Simulation summary

PBEsol gives Pt substituting for Ru (4-fold site) in Y3Ru3Ga8 (C2/m) (1 in 6) a N(E) within ~0.4 eV of E$_{F}$ of 0.500 states/eV per atom.
HSE06 gives a substitutional molybdenum impurity at the iron site in FeMn (No. 187) (1-in-18 replacement) a N(E) within ~0.4 eV of E$_{F}$ of 0.788 states/eV per atom.